DFT results

compound & system & functional & remark & ΔBE(In 3d) relative to the In mean in the defect-free film [eV] \\
\hline
amorphous InGaZnO₄ cooled from the melt at 270 K/ps & In atom (with a share of the trapped electrons; neighbours O at 2.13, 2.21, 2.25, 2.55 and 2.56 Å; nearest metal Ga at 2.62 Å; 2.05 Å from the defect) at an O vacancy holding one H (charge -1; as H on metal; the missing O was bonded to 1 In, 1 Ga and 2 Zn; nearest metals Zn at 1.8 Å, In at 2.0 Å, Ga at 2.2 Å, Zn at 2.3 Å and In at 3.4 Å) & LAK ΔSCF on r2SCAN geometries & not checked against measurements; a learned potential made the glass; it may ionize in a larger cell; metals trap two of the electrons, and in HSE06 such forms are almost never as stable as charge +1; includes a lasting rearrangement of the glass; without the cell's charged background, about 0.2 eV higher per unit of positive charge & -0.61 \\